Computed values

crystal  symmetry  system  method  remark  result
CdGaZr6  #200  -  GGA-PBEsol  -  volume 21 Å³ per atom
Au4Cs3I2Rb3  #12  -  GGA-PBEsol  -  bulk modulus 10 GPa
BaO6Sr2Zn3  #5  at 1.5 GPa  r²SCAN  -  volume 15 Å³ per atom
O6SeSnZn  #149  -  RPA@r²SCAN  -  energy of formation -1.2 eV per atom
CsKBrI  R3m  -1% uniaxial strain along [0001]  r²SCAN  -  lattice constant a 5.075 Å; lattice constant c 24.99 Å; density 3.385 g/cm³; mean distance to the nearest neighbour 3.496 Å; shortest distance from Br to its first shell of neighbours 3.403 Å; longest distance from Br to its first shell of neighbours 3.636 Å
MgFeNi2C  P4/mmm  -  OFR2  -  net moment 0.3 μB per atom
A15 AuTa3  -  under biaxial strain of +0.5% in the (001) plane  r²SCAN  without LO-TO splitting  top optical phonon 224 cm⁻¹
Li2MgSe3SnTe  #8  -  r²SCAN  -  volume 27 Å³ per atom
GaInLi2Se4  #82  uniaxial strain ∥ [001]: +1%  DD-r²SCANH  -  calculated smallest direct gap 3.425 eV
molybdenum monoarsenide  #187  -3% strain along the [0001] axis, no transverse cell relaxation  r²SCAN  -  resistivity at 300 K 13 μΩ cm
Ag2SeSiTe2  #36  -  PET-MAD-S 1.6 (machine-learned potential)  without LO-TO splitting  top optical phonon 377 cm⁻¹
HfMoO6W  #149  -  GGA-PBEsol  -  spin polarisation near the Fermi level -44.27 %
Br2CaO4  #68  -  BLYP+D3(BJ)  -  calculated smallest direct gap 1.745 eV
zinc orthosilicate-III  #62  [001]–[010] shear strain: +4.5%  PET-OMat-S+D3(BJ) (machine-learned potential)  -  energy relative to the unstrained cell 2.961 meV/atom; shear stress 1.698 GPa
CuTlSe2  P-4m2  on the lattice of CuInSe2  rMS-RPBEl  -  calculated band gap 0.0 eV
AlGa2InP4  #82  -  DD-RSH-CAM  -  calculated band gap 2.4 eV
CCuTaTi  #160  -  HSE  -  calculated band gap 0.0 eV
H6RhSc  #166  -  PET-OMAD-S (machine-learned potential)  -  volume 7 Å³ per atom
AlNbW10  #2  -  PET-MAD-S 1.6 (machine-learned potential)  without LO-TO splitting  top optical phonon 301 cm⁻¹
Mg2O5Zn3  #139  under biaxial strain of +3% in the (001) plane  r²SCAN  -  energy relative to the unstrained cell 13.30 meV/atom; mean in-plane stress, positive in tension 6.958 GPa
NaGdSe2  R-3m  -2.4% biaxial strain in the (0001) plane, other dimensions held  HSE  -  calculated band gap 2.1 eV
barium metatantalate  #162  -  GGA-PBEsol  -  volume 15 Å³ per atom
Br2CaSr  #166  uniaxial strain ∥ [1-100]: +1.5%  GGA-PBEsol  -  calculated band gap 0.0 eV
HgMgO2  #166  at 16 GPa  GGA-PBEsol  without LO-TO splitting  top optical phonon 745 cm⁻¹